Simulation summary

We ran MS2 on MoB3 (molybdenum triboride) [R-3m] and found that its average DOS within approximately ±0.2 eV of the Fermi level is 0.254 states/eV per atom.

When TiFe4Al8 [I4/mmm] (5 GPa) is calculated with WC, the calculated bandgap is 0.00 eV.

When Ta2Sn3S2Se8 [P3m1] is calculated with DFT-HSE06, the average DOS within approximately ±0.4 eV of the Fermi level is 0.185 states/eV per atom.

When Mg2YSbO6 [R3] (shear strain of +1.2% between the [0001] and [1-100] directions) is calculated with DFT-HSE06, the calculated minimum direct band gap is 5.564 eV, the total energy per atom referenced to zero strain is 0.468 meV per atom and the shear stress σ_s is 1.064 GPa.

When Zr2Ti2Cr3N7 [R3m] is calculated with PET-OMat-S (machine-learned potential), the C44 is 150.3 GPa, the Poisson's ratio (Voigt–Reuss–Hill average) is 0.234, the longitudinal sound velocity v_l (polycrystalline) is 8.094 km/s, the transverse elastic wave velocity in the polycrystal is 4.767 km/s and the Debye temperature from elastic constants is 730.7 K.

When VTiTaGe3 [Imm2] (at 10 GPa) is calculated with DFT-r2SCAN, the average volume per atom is 15.9 Å³ per atom.

When Y2Au5P2 [P4/mmm] is calculated with r²SCAN+rVV10, the average volume per atom is 19.0 Å³ per atom.

When Ir2NiSn [P4/mmm] (on the lattice of Co2NiSn) is calculated with DFT-PBEsol, the net spin moment is 0.00 μ_B/atom.

We ran SevenNet-l3i5 (machine-learned potential) on half-Heusler TiNiGe (uniaxially strained by +2.4% along [111], zero transverse strain) and found that its total energy per atom referenced to zero strain is 6.083 meV per atom and its σ (uniaxial, tension positive) is 5.358 GPa.

When beta-TaNO (20 GPa) is calculated with DFT-r2SCAN (remark: doubtful), the direction-averaged hole mass m_h (harmonic mean) is 1.406 mₑ.

When Y4IrSe3 [Cmmm] is calculated with SevenNet-0 (machine-learned potential), the bulk elastic modulus is 70 GPa.

We ran WC on InTa3Bi5 [P6/mmm] (remark: doubtful) and found that its average DOS within approximately ±0.2 eV of the Fermi level is 0.541 states/eV per atom.

We ran DFT-HSE06 on Ca2IrZnC [P4/mmm] (5 GPa) and found that its calculated bandgap is 0.00 eV.

When YScGaN3 [Imm2] (7.5 GPa) is calculated with DFT-HSE06, the calculated bandgap is 1.97 eV.

When Rb2CuAuC4 [P4/mmm] is calculated with DFT-r2SCAN, the C33 is 347.1 GPa, the C44 is 1.38 GPa and the Poisson's ratio (Voigt–Reuss–Hill average) is 0.297.

We ran DFT-PBEsol on KNbO3 (potassium niobate) [Amm2] (2.5 GPa) (remark: doubtful) and found that its direction-averaged hole mass m_h (harmonic mean) is 1.452 mₑ.